{"formula": "SrYAl4", "sg": "I-4m2, No. 119", "xc": "r2SCAN+SOC", "atomic volume [A^3/atom]": 25}
{"formula": "RuN2", "sg": "Pnnm, No. 58", "case": "+3% [001] uniaxial strain", "xc": "PET-OMAD-S (machine-learned potential)", "atomic volume [A^3/atom]": 9}